BEEF-vdW on rev-vdW-DF2 geometries gives an ordered monolayer of the carboxylic acid C7H6O2 (R-COOH → RCOO* + ½ H2, R = phenyl) on clean Cu(110) (3.72 molecules per nm², 1 per cell) (remark: not checked against measurements) a Φ_bare of 4.66 eV.

rev-vdW-DF2 gives an ordered monolayer of the phosphonic acid C8H19O3P (R-PO(OH)2 → RPO3H* + ½ H2, R = octyl) on clean Al(111) (4.84 molecules per nm², 1 per cell) (remark: not checked against measurements) a Φ_bare of 4.32 eV.

optB88-vdW on rev-vdW-DF2 geometries predicts that an ordered monolayer of the amine C10H6F17N (R-NH2 → RNH2*, R = 1H,1H,2H,2H-perfluorodecyl) on clean Ti(0001) (3.37 molecules per nm², 1 per cell) (remark: not checked against measurements; r2SCAN+rVV10's magnetism here may be an artefact; noisy by about 0.05 eV) has a Φ_bare of 4.58 eV.

r2SCAN+rVV10 on rev-vdW-DF2 geometries gives an ordered monolayer of the sulfonic acid C4H10O3S (R-SO3H → RSO3* + ½ H2, R = butyl) on clean Ir(111) (4.49 molecules per nm², 2 per cell) (remark: not checked against measurements) a Φ_bare of 5.64 eV.

r2SCAN+rVV10 on rev-vdW-DF2 geometries gives an ordered monolayer of the amine C6H7N (R-NH2 → RNH2*, R = phenyl) on bare θ-TaN(0001), ending in Ta (4.48 molecules per nm², 2 per cell) (remark: not checked against measurements) a Φ_bare of 5.24 eV.